First-principles data

With G0W0@ωB97X-D3(BJ)//ωB97X-D3(BJ), we obtain for gaseous TiCl3(NSi2H6) (name: trichloro(disilylamido)titanium) (remark: not checked against measurements) an ionization energy of occupied level 19, counted from the highest, degenerate levels grouped of 25.8 eV.
With G0W0@ωB97X-D3(BJ)//ωB97X-D3(BJ), we obtain for gaseous Rh(acac)(C4H6) (name: (acetylacetonato)(butadiene)rhodium) (remark: not checked against measurements) an ionization energy of occupied level 19, counted from the highest, degenerate levels grouped of 16.2 eV, an ionization energy of occupied level 20, counted from the highest, degenerate levels grouped of 17.0 eV, an ionization energy of occupied level 21, counted from the highest, degenerate levels grouped of 17.3 eV, an ionization energy of occupied level 22, counted from the highest, degenerate levels grouped of 17.9 eV, an ionization energy of occupied level 23, counted from the highest, degenerate levels grouped of 19.0 eV and an ionization energy of occupied level 24, counted from the highest, degenerate levels grouped of 20.7 eV.
Calculations on gaseous MoCl3Br2 (name: dibromotrichloromolybdenum) with G0W0@ωB97X-D3(BJ)//ωB97X-D3(BJ) (remark: not checked against measurements) yield an ionization energy of occupied level 19, counted from the highest, degenerate levels grouped of 25.1 eV and an ionization energy of occupied level 20, counted from the highest, degenerate levels grouped of 26.1 eV.
With G0W0@ωB97X-D3(BJ)//ωB97X-D3(BJ), we obtain for gaseous MoCl5(NHtBu) (name: (tert-butylamido)pentachloromolybdenum) (remark: not checked against measurements) an ionization energy of occupied level 19, counted from the highest, degenerate levels grouped of 16.7 eV, an ionization energy of occupied level 20, counted from the highest, degenerate levels grouped of 17.1 eV, an ionization energy of occupied level 21, counted from the highest, degenerate levels grouped of 19.4 eV, an ionization energy of occupied level 22, counted from the highest, degenerate levels grouped of 23.2 eV, an ionization energy of occupied level 23, counted from the highest, degenerate levels grouped of 24.2 eV and an ionization energy of occupied level 24, counted from the highest, degenerate levels grouped of 24.4 eV.